DFT results

r2SCAN+rVV10 predicts that C13H10BrNO (P21, monoclinic) has a mean Bader charge (C) of 0.11 e, a mean Bader charge (H) of 0.12 e, a mean Bader charge (O) of -1.22 e, a mean Bader charge (N) of -1.33 e and a mean Bader charge (Br) of -0.10 e. r2SCAN+U predicts that Mn2Ta2O7 (C2/m, monoclinic) has a bulk modulus of 105 GPa. DFT-r2SCAN predicts that Rh2CuAl8 (C2/m, monoclinic) has an elastic constant (C46) of 12.9 GPa. DFT-r2SCAN predicts that SrGa2P2 (P2/m, monoclinic) has a formation energy of -0.80 eV per atom. DFT-r2SCAN gives Y6SbP3S2 (C2/m, monoclinic) an elastic constant (C46) of -7.7 GPa. DFT-r2SCAN predicts that CrMnAl4 (P4/mmm, tetragonal) has a permittivity at 633 nm (ε1) of 10 and a permittivity at 633 nm (ε2) of 19. r2SCAN+rVV10 gives Cs4UNp3Se8 (R-3m, rhombohedral) a plasma frequency of 0.27 eV, a rms Fermi velocity of 1.78 ×10⁵ m/s, a lowest plasma frequency of 0.17 eV, a highest plasma frequency of 0.31 eV, a resistivity times mean free path along best axis of 964 ×10⁻¹⁶ Ω m² and a spin polarisation of current of 100 %. r2SCAN shifted to the HSE06 gap predicts that K2SnTeO6 (R3) has a refractive index at long wavelengths of 1.74, an electronic permittivity of 3.02, a refractive index at 589 nm of 1.76, a birefringence at long wavelengths of 0.035, a birefringence at 589 nm of 0.039 and a Abbe number of 41. DFT-r2SCAN gives ScO (R-3m) an absorption of a small sphere in water (400 to 700 nm) of 39 μm²/μm³ and an absorption of a small sphere in water (700 to 1350 nm) of 7.4 μm²/μm³. r2SCAN+rVV10 predicts that BaSbSe2F (P4/nmm, tetragonal) has a field gradient Vzz (Ba) of 2.71 ×10²¹ V/m², a field gradient's asymmetry (Ba) of 0.00, a quadrupole coupling size (Ba) of 15.5 MHz, a highest NQR line (Ba) of 7.73 MHz, a field gradient Vzz (Sb) of -20.1 ×10²¹ V/m² and a field gradient's asymmetry (Sb) of 0.00. r2SCAN+rVV10 gives FrLuHgS3 (Cmcm) an electron mass (along c) of 0.26 m_e, an electron mass (along a) of 0.34 m_e and an electron mass (along b) of 0.49 m_e. DFT-r2SCAN gives BaCu2As2 (P4/nmm) a volume of 19.9 Å³ per atom. r2SCAN+rVV10 predicts that AuInBi (C2/m, monoclinic) has a formation energy of -0.14 eV per atom. r2SCAN+rVV10 gives C3H5N5 (P21/c, monoclinic) an electrons per atom (filled shells, C 2p) of 2.1, a band centre from the valence band top (filled shells, C 2p) of -6.01 eV, an electrons per atom (filled shells, H 1s) of 0.6, a band centre from the valence band top (filled shells, H 1s) of -7.17 eV, an electrons per atom (filled shells, N 2p) of 4.0 and a band centre from the valence band top (filled shells, N 2p) of -4.19 eV. DFT-r2SCAN predicts that Ce3CuSiS7 (P63, hexagonal) has an electron effective mass of 14.00 electron masses. DFT-r2SCAN gives MnGa2Se4 (I-42m, tetragonal) an elastic constant (C11) of 64.1 GPa, an elastic constant (C12) of 45.1 GPa, an elastic constant (C13) of 26.8 GPa, an elastic constant (C33) of 54.5 GPa, an elastic constant (C44) of 23.2 GPa and an elastic constant (C66) of 43.6 GPa. r2SCAN+U+rVV10 gives K3Na3MnI8 (R-3m, rhombohedral) a Curie Weiss temperature of -2.3 K. DFT-r2SCAN gives Ba2Ag4Zn3Al (P-4m2, tetragonal) a calculated band gap of 0.00 eV. DFT-r2SCAN predicts that Mg11In9Ga4 (Cmmm) has a plasma frequency of 6.27 eV, a rms Fermi velocity of 9.96 ×10⁵ m/s, a resistivity times mean free path of 13.5 ×10⁻¹⁶ Ω m², a lowest plasma frequency of 5.45 eV, a highest plasma frequency of 7.17 eV and a resistivity times mean free path along best axis of 10.7 ×10⁻¹⁶ Ω m². DFT-r2SCAN gives DyPaN2Se (I4mm, tetragonal) a formation energy of -2.06 eV per atom. DFT-HSE06 gives TiGeF6 (Fm-3m, cubic) a calculated least direct gap of 4.06 eV and a calculated band gap with spin-orbit coupling of 4.05 eV. r2SCAN+rVV10 predicts that C15H11Cl2N3O2S (P-1, triclinic) has an electron effective mass of 12.00 electron masses. r2SCAN+rVV10 gives In4SnSe8 (R3m, rhombohedral) a calculated least direct gap with spin-orbit coupling of 0.13 eV. DFT-r2SCAN gives CaLaZnSi3 (Fmmm) a mean Bader basin volume (Ca) of 14.5 Å³, a mean Bader basin volume (La) of 22.9 Å³, a mean Bader basin volume (Zn) of 20.0 Å³ and a mean Bader basin volume (Si) of 23.5 Å³.